Calculated properties

Within r²SCAN0, ferberite (WFeO4) (structure from r2SCAN with a Hubbard U correction) is found to have a computed least direct gap of 3.21 eV.
Within BEEF-vdW, Au2Er (I4/mmm) is found to have an energy of formation of -0.86 eV per atom.
Within vdW-DF2, Th3P4-type Nd3Te4 (remark: 4f levels left out) is found to have a computed band gap of 0.00 eV.
Within HSE06+D3, B2 OsTi (Pm-3m) is found to have an energy of formation of -0.96 eV per atom.